Calculated properties

## HfZrO4 (Pc), F on O's site next to W on Hf's site, polar orthorhombic phase, Hf and Zr in alternate (001) planes, charge -1, spin 1, on the O site with 2 Hf and 1 Zr at a mean 2.11 Å, about C1 symmetry, nucleus: Zr with 7 O at 2.07 to 2.34 Å and 1 W at 2.81 Å, 2.81 Å from the atom with the most spin
HSE results
remark: hardly checked against measurements for such a metal; the isotropic part is numerically unsure by about 3 MHz; the isotropic part lacks core polarization
isotropic ⁹¹Zr HFCC: 0.51 MHz

## polar orthorhombic (Pca21) ZrO2 with Mg on 3.12% of the cation sites and Mo on 3.12% of the cation sites, stress-free, one quasi-random Zr30MgMoO64 cell, uniform polarization reversal through the tetragonal structure
r2SCAN+rVV10 results
saddle-point volume per cation site: 33.96 Å3
calculated VBM–CBM gap (at the transition state): 2.5 eV

## Si2H6 adsorption on fluorinated bixbyite In2O3(111), bridging F coverage 3.4 nm⁻², coverage 0.56 per nm², intact
HSE06-D3//r2SCAN+rVV10 results
remark: not checked against measurements; at best metastable, as a reacted form is lower in r2SCAN+rVV10; a bond of the surface opens
electronic adsorption energy ΔE_ads, exothermic negative: -0.91 eV

## alpha-aluminum oxide (R-3c), S_O center, charge +4, S relaxed off the site, like an interstitial beside a vacancy
r²SCAN results
S self-force constant along the softest principal axis: 21.7 eV/Å²
on-site force constant of S along the intermediate principal axis: 32.4 eV/Å²
on-site IFC of S (stiffest axis): 33.3 eV/Å²

## β-gallium(III) oxide, Mg_Ga-Fe_Ga complex, charge +1, spin 3/2, on the Ga site with 6 O at a mean 2.00 Å and the Ga site with 6 O at a mean 2.00 Å, about C1 symmetry, nucleus: O with 1 Fe at 1.91 Å, 2 Ga at 1.91 to 2.07 Å and 1 Mg at 2.20 Å, 1.91 Å from the atom with the most spin
r2SCAN on HSE06 geometries results
remark: the ground state is unsure
oxygen-17 quadrupole coupling constant (QCC): -5.61 MHz
spin density integrated over the atom's Voronoi cell: 0.022 electrons

## O on N's site with added H near the interface of Si3N4 on the polar faces of GaN, 1.4 Å into the GaN from interface 1, the Ga face, (0001), of GaN against Si3N4
HSE results
remark: one site in one model; not checked against measurements
H binding energy, interstitial reference 4.9 Å into the GaN (positive = bound), n-type limit with EF at the GaN CBM: 1.76 eV

## N-incorporated SiO2 on the polar surfaces of 4H-SiC, Si atom (bonded to 3 O at 1.61 to 1.63 Å and 1 Si at 2.46 Å; 1.5 Å from the defect's centre; 3.6 Å into the amorphous SiO2 from the interface at the C face (000-1) of 4H-SiC) at an O vacancy (charge 0; 2.3 Å into the amorphous SiO2 from the interface at the C face (000-1) of 4H-SiC) in a stack
PBEsol ΔSCF on HSE06 geometries results
remark: atoms' shifts narrowly missed their lab check; one small model of the interface; the frozen core made Si's shifts 12% too large in test molecules; includes this model's interface dipole
ΔEB(Si 2p) relative to the mean EB inside the 4H-SiC without the defect: 1.58 eV
Si 2p initial-state shift with respect to the average binding energy in the interior of the 4H-SiC without the defect: 0.79 eV
final-state contribution to the Si 2p core-level shift relative to the mean line inside defect-free 4H-SiC: 0.79 eV

## splitting of surface-bound CoCl2 into surface-bound CoCl and Cl on the Al/Co-terminated (110) face of CoAl already carrying 14.3 adsorbed aluminum atoms per square nanometer, 0.91 nm² cell
rev-vdW-DF2 results
remark: this method missed its lab check on clean surfaces' barriers; an adsorbed state may be short-lived; it may split as it lands
activation energy from the adsorbed reactant: 0.27 eV

## amorphous In-Ga-O with In:Ga = 2:1, Ga atom (bonded to 5 O; 3.19 Å from the defect) at interstitial H (charge -1; as a hydroxyl; nearest metals In at 2.4 Å, In at 2.5 Å, In at 2.5 Å, In at 2.9 Å and Ga at 3.2 Å)
HSE06 on r2SCAN geometries results
remark: such values missed their lab check; a learned potential made the glass; it may ionize in a larger cell; metals trap two of the electrons, and in HSE06 such forms are almost never as stable as charge +1; includes a lasting rearrangement of the glass
⁷¹Ga quadrupolar coupling constant C_Q: -14.0 MHz

## monoclinic hafnia, Sn_Hf-La_Hf complex, in its lowest form at each charge
r²SCAN results
remark: the pair may not be bound; its two charges lie on unlike sites or axes; not checked against measurements
trap level Et − Ev (-1/-3): 3.99 eV
pressure derivative of the (-1/-3) level position above the valence-band maximum: 59 meV/GPa
pressure dependence of the (-1/-3) level depth below EC, d(EC − ET)/dP: -54 meV/GPa

## amorphous In3GaZn2O8 capped with amorphous HfO2, O atom (bonded to 2 Hf at 2.00 to 2.06 Å and 1 Zn at 2.01 Å; 1.0 Å from the defect's centre; 0.9 Å into the amorphous HfO2 from the interface) at an O vacancy (charge +2; 0.1 Å into the amorphous HfO2 from the interface) in a stack
r2SCAN ΔSCF on HSE06 geometries results
remark: atoms' shifts narrowly missed their lab check; one small model of the interface; includes a wider rearrangement of the stack; atoms move off their sites
O 1s core-electron binding energy shift (ΔCEBE), zeroed at the interior average of the amorphous HfO2 film without the defect: 0.93 eV

## the gas-phase ion-pair formation e⁻ + TaCl4(Me-amd) → TaCl4⁺ + Me-amd⁻ + e⁻, Me-amd: N,N'-dimethylacetamidinato
B2GP-PLYP-D3(BJ)//ωB97X-D3(BJ) results
remark: not checked against measurements
thermochemical reaction threshold ΔE(0 K): 9.68 eV